First-principles data

At the rev-vdW-DF2 level, the reaction Ta(NH3)Cp(CO)* → Ta(NH2)Cp(CO)* + H* on N-terminated ε-TaN(10-11) (remark: the barrier may be too low, as DFT didn't follow the whole path) shows a q_ads(TS), net Bader charge of -1.28 e and a ΔE_ZPE‡ for the forward reaction of -0.20 eV.